DFT results

Within r2SCAN, ScHfN2 [P4/mmm] is found to have an elastic tensor component C11 of 495 GPa, an elastic tensor component C12 of 145 GPa, an elastic tensor component C13 of 111 GPa, an elastic tensor component C33 of 543 GPa, an elastic tensor component C44 of 180 GPa and an elastic tensor component C66 of 209 GPa.
Nb4PtC2 [Cmcm, No. 63] was studied in r2SCAN, where its Nb 4d orbital occupancy per atom equals 4.0, its occupied Nb 4d band centre relative to EF equals -3.19 eV, its Pt 5d orbital occupancy per atom equals 8.8, its occupied Pt 5d band centre relative to EF equals -4.21 eV, its C 2p orbital occupancy per atom equals 3.2 and its occupied C 2p band centre relative to EF equals -4.28 eV.